Within DFT (PBE), Al3PSb2 (I-4m2) (remark: without LO-TO splitting) is found to have a highest zone-center phonon of 374 cm-1. Within PET-OMat-S (machine-learned potential), Au4In (P-6m2) (remark: doubtful: it relaxed to a cell whose proportions differ from the given one's by over 8%) is found to have an elastic constant C11 of 88.79 GPa, an elastic constant C12 of 90.70 GPa, an elastic constant C13 of 101.9 GPa, an elastic constant C33 of 175.5 GPa and an elastic constant C44 of 23.10 GPa.